Crystal	Case	Functional	Remark	Result
an N vacancy with added 2 H near the interface of Al2O3 on GaN(0001)	0.9 Å into the GaN from interface 2, the N face, (000-1), of GaN against Al2O3	HISS	one site in one model; the passivant doesn't stay bonded at the defect; includes a wider rearrangement of the stack; the defect moves or rebonds away from this site; an unsure charge correction; the same calculation in HSE06 missed its lab check	thermodynamic charge transition level ε(+5/+3) referenced to the GaN valence band maximum 1.09 eV
interstitial H near the interface of Si3N4 with GaN of either polarity	2.5 Å from interface 2 toward the GaN bulk, N-polar GaN(000-1) in contact with Si3N4, +1 charge state bonded to 1 N, -1 charge state bonded to 2 Ga	TASK	one site in one model; one charge is only metastable; the H stays a proton, with its electrons on the stack's own atoms; the same calculation in HSE06 missed its lab check	thermodynamic charge transition level ε(+1/0) referenced to the GaN valence band maximum 3.15 eV
gallium on the silicon site near the interface of SiO2 on polar-face GaN	5.9 Å into amorphous SiO2 from interface 1 (Ga face, (0001), of GaN), site bonded to 4 O	HSE	one site in one model; this method missed its lab check	thermodynamic charge transition level ε(0/-1) referenced to the GaN valence band maximum 0.27 eV; EC − Et (0/-1, GaN) 2.94 eV; thermodynamic charge-state transition energy (0/-1) measured from the valence band top of amorphous SiO2 1.34 eV; separation between the amorphous SiO2 conduction-band edge and the 0/-1 trap level, EC − Et 6.13 eV